Computed values

Compound  Method  net QTAIM charge on the adsorbate [e]  ΔΦ (after minus before adsorption) at one adsorbate per 1.12 nm² [eV]  Largest harmonic frequency of the adsorbed species [cm^-1]
CHCHC(O)CHCHC adsorbed on Mo(110)  rev-vdW-DF2  -2.54  -0.42  3061